Calculated properties

A15 V3Ir, [110]–[001] shear strain: +4.5%
functional: LDA
remark: doubtful
average DOS within approximately ±0.2 eV of the Fermi level: 0.726 states/eV per atom

CaInPb (space group P63/mmc), 2 GPa
functional: LDA+SOC
average DOS within approximately ±0.2 eV of the Fermi level: 0.408 states/eV per atom

Nb3W2 (space group I4/mmm)
functional: BLYP
average DOS within approximately ±0.2 eV of the Fermi level: 0.858 states/eV per atom

Hf6Bi2P (space group P-62m)
functional: LDA
average DOS within approximately ±0.2 eV of the Fermi level: 0.724 states/eV per atom

Fe5Co3PtNi (space group P4mm), -1.5% uniaxial deformation along [110]
functional: PBEsol
average DOS within approximately ±0.2 eV of the Fermi level: 0.866 states/eV per atom
spin polarization near the Fermi level: -59.11 %
max. atomic spin moment m_s: 2.704 μB
ΔE vs. the undeformed cell: 1.361 meV per atom
axial stress under uniaxial loading (tensile positive): -2.501 GPa

ScSi2 (space group Cmcm), [010]–[100] shear strain: +1.5%
functional: HSEsol
average DOS within approximately ±0.2 eV of the Fermi level: 0.289 states/eV per atom
ΔE vs. the undeformed cell: 1.134 meV per atom
shear stress σ_s: 1.454 GPa

LaAuGa6 (space group P4/mmm)
functional: MS2
average DOS within approximately ±0.2 eV of the Fermi level: 0.270 states/eV per atom

W (space group Fm-3m)
functional: HSE06
average DOS within approximately ±0.2 eV of the Fermi level: 1.061 states/eV per atom
Fermi-surface average of v_F: 5.436 10⁵ m/s

VMoB2 (space group Amm2)
functional: r²SCAN+rVV10
average DOS within approximately ±0.2 eV of the Fermi level: 0.439 states/eV per atom
Fermi-surface average of v_F: 4.627 10⁵ m/s

LaRu3Ni2 (space group P6/mmm)
functional: LDA+SOC
average DOS within approximately ±0.2 eV of the Fermi level: 1.159 states/eV per atom

TaNb9 (space group P4/mmm)
functional: r2SCAN
remark: doubtful: the k-mesh, or the interpolation on it, may be too coarse
average DOS within approximately ±0.2 eV of the Fermi level: 1.517 states/eV per atom

Hf3Sn (space group Pm-3m)
functional: MVS
average DOS within approximately ±0.2 eV of the Fermi level: 0.715 states/eV per atom
Fermi-surface average of v_F: 3.053 10⁵ m/s

ordered CoIr2Ga0.5Al0.5 (space group P4/mmm)
functional: HSE06
average DOS within approximately ±0.2 eV of the Fermi level: 0.239 states/eV per atom
spin polarization near the Fermi level: 31.28 %
max. atomic spin moment m_s: 2.272 μB

V7Si (space group I4/mmm)
functional: mTASK
average DOS within approximately ±0.2 eV of the Fermi level: 1.190 states/eV per atom

Nb7Sn (space group I4/mmm)
functional: PBEsol
average DOS within approximately ±0.2 eV of the Fermi level: 1.170 states/eV per atom

Cr2SnC (space group R3m)
functional: PBEsol
average DOS within approximately ±0.2 eV of the Fermi level: 0.881 states/eV per atom
Fermi-surface average of v_F: 2.406 10⁵ m/s
spin polarization near the Fermi level: 6.52 %
Voigt–Reuss–Hill shear modulus: 57.89 GPa
Young's modulus (Voigt–Reuss–Hill average): 153.5 GPa
elastic stiffness c11: 210.0 GPa